Computed values

Within r2SCAN, CsC10 (Im-3) (at 300 K) is found to have a heat-carrier mean free path (median) of 21 nm, a median phonon group velocity (heat-carrying modes) of 1.4 km/s and a median relaxation time τ of the heat carriers of 16 ps.
Within r2SCAN with spin–orbit coupling, hole-type charge carriers in Mg6GeO8 (Fm-3m) is found to have a highest power factor normalised by the relaxation time at 300 K of 32 ×10¹⁰ W/(m K² s), a highest power factor normalised by the relaxation time at 600 K of 52 ×10¹⁰ W/(m K² s) and a highest power factor normalised by the relaxation time at 900 K of 60 ×10¹⁰ W/(m K² s).
Hole-type charge carriers in Ca4GeS5 (I4) was studied in HSE06 with spin–orbit coupling, where its thermopower at 300 K for a doping level of 1e+18 cm⁻³ equals 627 μV K⁻¹, its thermopower at 300 K for a doping level of 1e+19 cm⁻³ equals 428 μV K⁻¹, its thermopower at 300 K for a doping level of 1e+20 cm⁻³ equals 233 μV K⁻¹ and its thermopower at 300 K for a doping level of 1e+21 cm⁻³ equals 48 μV K⁻¹.
Within r2SCAN, Cu2CdGeTeS3 (Cm) is found to have a single-crystal elastic constant C46 of -1.0 GPa.